Computed values

r2SCAN+D3(BJ) gives S (sulfur) (space group I4/mmm) (at a pressure of 3 GPa) a density of states within about 0.2 eV of the Fermi level of 0.290 states/eV per atom and a mean Fermi velocity of 9.758 10⁵ m/s. SCAN+rVV10 predicts that Cr2SbTe6 (space group P-31m) (remark: doubtful: it includes the strain energy of another functional's geometry) has a formation energy of -0.21 eV/atom.